Calculated properties

O26 Si4 Sr3 Ta6 (P-62m) by r2SCAN => calculated density 5.91 g/cm^3, energy above the convex hull of competing phases 5 meV per atom, cohesive energy Ec 6.94 eV atom⁻¹